Q: What does DFT-HSE06 give for Zn3CaNa2As4 (Cm)?
A: The calculated band gap is 0.00 eV.

Q: What does DFT-r2SCAN give for sodalite-type Al6Ca4O13?
A: The calculated band gap is 4.51 eV.

Q: What does an optimally tuned hybrid with spin-orbit coupling give for MgPo (P63mc)?
A: The calculated band gap is 1.74 eV.

Q: What does DFT-r2SCAN give for Ni3LiH4 (I4/mmm)?
A: The calculated band gap is 0.00 eV.

Q: What does DFT-r2SCAN give for AlIr3YCa (P-6m2)?
A: The calculated band gap is 0.00 eV.

Q: What does DFT-HSE06 give for ZnNaBO3 (C2/c)?
A: The calculated band gap is 4.83 eV.

Q: What does r2SCANh give for ZrMgCu2O4 (I-4m2)?
A: The calculated band gap is 1.03 eV.

Task: estimate the DFT-r2SCAN result for Cu3Au-type Ir3Ta.
Answer: calculated band gap 0.00 eV

Task: estimate the G0W0 with spin-orbit coupling result for PbF2 (P63/mmc).
Answer: calculated band gap 5.97 eV
As measured, PbF2 (cubic, Fm-3m) has a band gap of 5.0 eV.

Task: estimate the DFT-HSE06 result for AuRbSe2 (P4/mbm).
Answer: calculated band gap 1.77 eV

Q: What does DFT-PBEsol give for PdK2I4 (P4/mmm)?
A: The calculated band gap is 0.75 eV.

Task: estimate the r2SCAN+rVV10 result for V3Mg2O6 (C2/m).
Answer: calculated band gap 0.49 eV

Q: What does DFT-HSE06 give for Li2ZnB2O5 (P1)?
A: The calculated band gap is 6.01 eV.

Q: What does DFT-HSE06 give for Li2Rb2SiO4 (P-1)?
A: The calculated band gap is 5.73 eV.

Task: estimate the DFT-HSE06 result for InTl2Br3 (P-3m1).
Answer: calculated band gap 1.99 eV

Task: estimate the DFT (LDA) result for Ti2OTe2 (I4/mmm).
Answer: calculated band gap 0.00 eV

Q: What does HSE06+D3 give for rock-salt CdO?
A: The calculated band gap is 0.98 eV.
As measured, it has an optical gap of 2.5 eV.

Q: What does HSEsol give for Sn3Cs3SiCl13 (P-3)?
A: The calculated band gap is 4.85 eV.

Q: What does DD-r2SCANH with spin-orbit coupling give for NaGeO5P (Pna21)?
A: The calculated band gap is 8.15 eV.

Q: What does r2SCAN+rVV10 give for Ga2FeMn5 (P-4m2)?
A: The calculated band gap is 0.00 eV.

Q: What does DFT-r2SCAN give for ThNa2F6 (P-3)?
A: The calculated band gap is 7.41 eV.

Task: estimate the DFT-HSE06 result for InAl4As5 (I-4).
Answer: calculated band gap 2.15 eV

Task: estimate the DFT-HSE06 result for GaLi3Rb2O4 (Ibam).
Answer: calculated band gap 5.32 eV

Q: What does DFT-HSE06 give for ScRbS2 (R-3m)?
A: The calculated band gap is 2.80 eV.